DFT results

InAl2GaAs2P2 (No. 8) by r²SCAN → ΔEf -0.52 eV/atom
TiNbN2 (R-3m) by r²SCAN → crystallographic density Dx 6.920 g/cc, avg. NN distance rNN 2.140 angstrom, lattice constant a 3.042 angstrom, unit cell dimension c 15.17 angstrom, ⟨d⟩ from the Nb site to its 6 NNs 2.213 angstrom
LuNi2TaO6 (R3) by HSE → atomic volume 11.3 A^3/atom
C10H8Br2Fe (P21), at 1 GPa by r2SCAN+D3(BJ) → distance from Br to its farthest first-shell neighbor 1.881 angstrom, volume change -7.018 %
Na2AgTl3S6 (No. 12), under biaxial strain of +2.25% in the (001) plane, other dimensions fixed by PET-MAD-S 1.6 (machine-learned potential) → strain energy per atom 8.760 meV/atom, avg. in-plane stress (+ = tension) 2.703 GPa
In2Ga3AlAs6 (No. 21), biaxial ε∥ = -1.5%, (001) plane by HSE → calculated min. direct gap 1.182 eV, strain energy per atom 3.987 meV/atom, avg. in-plane stress (+ = tension) -1.261 GPa
SrCF (No. 12), under biaxial strain of -4.5% in the (001) plane, other dimensions fixed by PET-MAD-S 1.6 (machine-learned potential) → strain energy per atom 34.03 meV/atom, avg. in-plane stress (+ = tension) -7.526 GPa
Ni3Cu2Ga (No. 65) by HLE17 → calculated bandgap energy 0.00 eV
C13H16Ru (No. 19) by HSE06+D3 → distance from C to its farthest first-shell neighbor 1.493 angstrom
hafnium monosilicide (No. 225) by r²SCAN → vL (polycrystal) 4.638 km/s, S-wave velocity of the polycrystalline material 2.404 km/s, elastic-constant Debye temperature TD 299.9 K
HfTiRhCu3 (No. 99), lattice parameters set to HfTiRhAu3 values by GGA-PBEsol → magnetic moment per atom 0.06 μB/atom
PtAg3 (No. 194), input structure: Cmcm, No. 63 by r²SCAN → bulk modulus B 116 GPa
Ge6SnTe8 (No. 148), [11-20]–[0001] shear strain: +2.25% by r2SCAN+rVV10 → avg. NN distance rNN 2.732 angstrom, minimum first-shell distance around Sn 2.964 angstrom, distance from Sn to its farthest first-shell neighbor 2.971 angstrom
K2MgCl2I2 (No. 139), at 1 GPa by HSE → E_onset (α = 10 μm⁻¹) 6.088 eV, reflectivity at 589 nm 8.066 %, optical constant n at 589 nm 1.793, imaginary part of the refractive index at 589 nm 0.000, optical constant n at 193 nm 2.379, imaginary part of the refractive index at 193 nm 0.207
ZnMn2TiO6 (R3), +1.5% biaxial strain in the (0001) plane by r²SCAN → largest on-site spin moment 4.179 μ_B, strain energy per atom 5.346 meV/atom, avg. in-plane stress (+ = tension) 5.570 GPa
YNaPb2S4 (P2/m) by HSE → ΔEf -1.24 eV/atom
PbHfS3 (R-3) by HSE12 → E_onset (α = 10 μm⁻¹) 2.977 eV, reflectivity at 589 nm 26.22 %, optical constant n at 589 nm 3.099, imaginary part of the refractive index at 589 nm 0.000, optical constant n at 193 nm 1.875, imaginary part of the refractive index at 193 nm 1.691
FeAlSn (No. 107), biaxial ε∥ = +2.25%, (001) plane by vdW-DF-cx → density of states within about 0.2 eV of the Fermi energy 0.201 states/eV per atom, mean Fermi velocity ⟨vF⟩ 5.744 10⁵ m/s, near-EF spin polarization 91.97 %, largest on-site spin moment 1.185 μ_B
UNiP2 (No. 129) by GGA-PBEsol → bulk modulus B 158 GPa
MgCdCu3Sn (No. 186) by r²SCAN → calculated bandgap energy 0.00 eV
chalcopyrite zinc silicon arsenide by evGW0@r2SCAN → calculated min. direct gap 1.762 eV; vs experiment: smallest direct gap 2.13 eV (chalcopyrite, 298 K)
HfZr4N5 (No. 139), under biaxial strain of +2.4% in the (001) plane, other dimensions fixed by AM05 → density of states within about 0.2 eV of the Fermi energy 0.352 states/eV per atom
NbAg (No. 123) by r²SCAN → ΔEf 0.29 eV/atom
SrRuN3 (No. 63) by MACE-MPA-0 (machine-learned potential) → ΔEf -0.26 eV/atom